DFT results

At the rev-vdW-DF2//r2SCAN+rVV10 level, the reaction PH3(g) → PH2* + H* (dissociative adsorption) at facing atoms of two dimer rows (bare Si and bare Si) on clean Si(001)-2×1 (2.36 nm² cell) (remark: not checked against measurements) shows a binding energy before reaction (negative if bound) of -1.14 eV.
At the HSE06-D3(BJ)//r2SCAN+rVV10 with a CCSD(T) cluster correction level, the reaction B2H6(g) → BH3* + BH3(g) (dissociative adsorption; one BH3 stays on the Ga atom) at the two atoms of one dimer (bare Si and bare Ga) on otherwise H-covered Si(001)-2×1 (2.36 nm² cell) (remark: not checked against measurements) shows a binding energy before reaction (negative if bound) of -0.38 eV and an energy of reaction between isolated reactants and isolated products of 0.38 eV.
At the transition-state theory on r2SCAN+rVV10 level, tetrakis(dimethylamido)hafnium adsorbed on a full inhibitor layer of CF3COOH (bound by CF3COOH → C2O2F3* + ½ H2; 6.3 per nm²), less one molecule per cell, on clean Ru(0001) surface (at a gas pressure of 10 Pa, in a 1.57 nm² simulation cell) (remark: not checked against measurements; the adsorbed precursor is ionized, so this holds only at about one per cell; with estimated vibrations) shows a log10(θ) at adsorption-desorption equilibrium for the intact molecule, 250 °C, reactions ignored of -7.6.
According to r2SCAN, B on Si's site next to F on O's site in Si2N2O in Cmc21 (charge 0) has a Bader charge of one N atom 1.9 Å from the defect center of -2.26 e, a N Bader charge averaged over 2 atoms located 2.0 Å from the center of the defect of -2.26 e, a Bader charge of one Si atom 2.7 Å from the defect center of 3.13 e, a Bader charge of one Si atom 2.9 Å from the defect center of 3.13 e, a Si Bader charge averaged over 2 atoms located 3.1 Å from the center of the defect of 3.12 e and a Bader charge of one Si atom 3.2 Å from the defect center of 3.12 e.
At the HISS level, V_O defect in amorphous InGaZnO4 with a low density of 4.75 g/cm³ (sample mean) (remark: a learned potential made the glass; not checked against measurements) shows an energy separation E_C − E_T for the +2/0 transition between the lowest-energy sites of the two charge states of 0.45 eV.
At the rev-vdW-DF2 level, dissociation of adsorbed CH2N into HCN* and H* on Si-terminated CoSi2(111) (remark: not checked against measurements) shows a ΔE of reaction with adsorbates at infinite separation of 0.21 eV.
At the optB88-vdW//r2SCAN+rVV10 level, the reaction O-H* + HfCp(NMe2)3 → O-Hf(C5H5)(NMe2)2* + HNMe2 (HfCp(NMe2)3 = (cyclopentadienyl)tris(dimethylamido)hafnium) on native oxide of molybdenum, modeled as amorphous MoO3 with 4.1 OH per nm² (supercell area of 1.46 nm²) (remark: not checked against measurements; one patch of a glass that a learned potential made) shows a reaction energy to the adsorbed products, relative to the separated reactants of -2.60 eV, a ΔE, separated reactants → separated products of -1.86 eV and an E_des of the gaseous product of 0.74 eV.
At the ωB97M-V//ωB97X-D3(BJ) level, gaseous BEt (name: ethylboron) shows a vertical IE of 8.62 eV.
At the PBEsol ΔSCF on r2SCAN+rVV10 geometries level, a surface Zr atom (bonded to 6 O and H; 1.3 Å below the adsorbate-free surface's top heavy atom) beside reacted B2H6 (rearranged) on hydroxylated monoclinic ZrO2(-111), with 4.5 bridging OH per nm² (coverage 0.75 per nm²) (remark: its lab check passed, but had no case like this; other products may be lower; less sure for a transition metal in a compound) shows a Zr 3d5/2 binding energy shift relative to the substrate peak of 0.37 eV.
According to RPBE, Cl substituting for Ru at the coincidence interface of RuAl(110) with Si-terminated 3C-SiC(111) (areal solute density 1/1.64 nm⁻², commensurate 13:20 surface cells, θ = 16.1°, ε(SiC) = 0.8%, -1.3%) (remark: the same calculation in r2SCAN missed its lab check; an idealized interface, with no sites tried inside the SiC; includes a transfer of charge that parted faces wouldn't have) has a ΔW_sep per solute atom (Rice-Wang), solute on the SiC fracture surface, negative for embrittlement of -3.57 eV.
At the CCSD(T)//ωB97X-D3(BJ) level, the gas-phase ion-pair formation e⁻ + StBu → (CH3)2CS⁺ + CH3⁻ + e⁻ (parent molecule: tert-butanethiyl radical) (remark: not checked against measurements) shows a thermodynamic threshold energy at 0 K of 9.88 eV.
At the r2SCAN level, face-centered cubic Rh(100) with randomly deposited, annealed C at an areal density of 7.8 atoms/nm² (averaged over 2 configurations, surface cell area 116 Å²) (remark: not checked against measurements) shows a k∥-conserving fraction of electron reflection of 0.50 and a fraction of electron reflection that is interband of 0.36.
At the transition-state theory on optB88-vdW//r2SCAN+rVV10 level, ethanol adsorbed on methylated amorphous SiO2 with 2.8 Si-CH3/nm² and 1.4 OH/nm² (model of SiOCH) (at a gas pressure of 10 Pa, in a 1.45 nm² simulation cell) (remark: not checked against measurements; one patch of a glass that a learned potential made; the slab may have a lower form) shows a log10(θ) at adsorption-desorption equilibrium for the intact molecule, 250 °C, reactions ignored of -4.8.
According to rev-vdW-DF2, Al(CH3)2(a) → Al(CH3)(a) + CH3(a) on the molybdenum (111) surface has a r(Al···C) of the scissile bond in the transition structure of 2.45 Å, a rigid-slab imaginary frequency at the first-order saddle point, given as a positive number of 94 cm^-1, a net Bader charge of the adsorbate at the transition state of -0.12 e and a ZPE correction to the forward barrier of -0.02 eV.
At the binary-encounter-Bethe (BEB) theory on Hartree-Fock orbitals with an ωB97M-V threshold level, gaseous styrene shows a σ_max (total electron-impact ionization) of 17.1 Å².
According to scalar-relativistic LDA, the Na + Rb system (two neutral atoms in free space) (lowest electronic state found, relative to the separated-atom limit) (remark: not checked against measurements) has an interaction energy at a separation of 1.8 Å of 4.406 eV, an interaction energy at a separation of 2 Å of 2.110 eV, an interaction energy at a separation of 2.2 Å of 0.935 eV, an interaction energy at a separation of 2.4 Å of 0.268 eV, an interaction energy at a separation of 2.6 Å of -0.150 eV and an interaction energy at a separation of 2.8 Å of -0.426 eV.
According to HSE06, Nb on Hf's site in monoclinic HfO2 in P21/c (net spin 0 μB at charge +1 and 1 μB at charge 0) (remark: the host also self-traps holes; such energies were too low in their lab check) has a vertical luminescence energy for valence-band hole capture, initial defect charge 0 of 2.84 eV and a vertical valence-band-to-defect transition energy, initial charge +1 of 4.69 eV.
According to PBEsol, the band of the Si-N stretch of NH2 bonded to Si (mixed with the motion of the slab's own bonds; one mode per cell) at the reacting site before the step N-H* + SiH3(NiPr2) → N-SiH3* + HNiPr2 on β-Si3N4(0001) functionalized with NH2 at 6.0/nm² and NH at 6.0/nm² (simulation cell of 1.5 nm²) has an average interatomic distance in the bonds that stretch of 1.732 Å.
According to r2SCAN+rVV10, the reaction HF(g) → HF(surface, split or whole) on AlN(10-10), with one F on each top Al and one H on each top N, after adsorbing 4.3 HF per nm² (cell area 0.93 nm²) (remark: not checked against measurements; a rebuilt layer, which a real surface needn't reach) has an avg. reaction energy, zero to current coverage of -1.13 eV and a mean reaction energy between 2.2 nm⁻² and this coverage of -1.19 eV.
According to B2GP-PLYP-D3(BJ)//ωB97X-D3(BJ), gaseous GaF3(C2H4) (name: (ethylene)trifluorogallium) (remark: not checked against measurements) has a vertical IE of 12.41 eV, a first adiabatic ionization energy (cation fragmented but still loosely held together) of 10.51 eV, an adiabatic EA (anion rearranges during geometry optimization) of 1.82 eV and a vertical detachment energy of the rearranged anion of 3.22 eV.
According to PBEsol, Sc-doped tetragonal (P42/nmc) HfO2 with Sc on 6.25% of cation sites and compensating vacancies on 1.56% of O sites (epitaxial constraint: polar phase (001), biaxial strain -2%, orientation of lowest energy for this phase, 1 SQS, Hf30Sc2O63) (remark: not checked against measurements) has a smallest pseudocubic lattice constant of 4.917 Å, a b_pc (a_pc ≤ b_pc ≤ c_pc) of 5.083 Å and a largest pseudocubic lattice parameter of 5.117 Å.
At the rev-vdW-DF2 on r2SCAN+rVV10 geometries level, the reaction Si-O + H2O → Si-OH + H-O of one molecule with one Si-O bond in MgSiO3 in non-crystalline form (for one 1.55 Å Si–O bond chosen for a low-energy transition state, attacked Si bonded to 4 O, leaving O bonded to 1 Si and 1 Mg with a bond angle of 151°) (remark: barely checked against measurements; a learned potential made the glass; other bonds change too; probably about 0.2 eV too low, to judge by coupled cluster on molecules; the search is unsure in glasses with a metal; includes the molecule's move from another atom, where it may react more easily; the attacked bond doesn't fully break) shows an energy barrier relative to the most stable pre-reaction complex at the bond of 0.50 eV.
At the PBEsol level, N_i at the (011) twin in C54 TiSi2 (solute coverage of one atom per 1.13 nm², a < b < c setting) (remark: not checked against measurements) shows an E_seg,min (bulk interstitial reference in TiSi2, negative = bound) of -0.29 eV.
At the scalar-relativistic LDA level, the Xe + Re system (two neutral atoms in free space) (lowest electronic state found, relative to the separated-atom limit) (remark: not checked against measurements; lacks spin-orbit coupling, which matters here) shows an interaction energy at a separation of 2 Å of 5.092 eV, an interaction energy at a separation of 2.2 Å of 2.360 eV, an interaction energy at a separation of 2.4 Å of 1.040 eV, an interaction energy at a separation of 2.6 Å of 0.442 eV, an interaction energy at a separation of 2.8 Å of 0.168 eV and an interaction energy at a separation of 3 Å of 0.029 eV.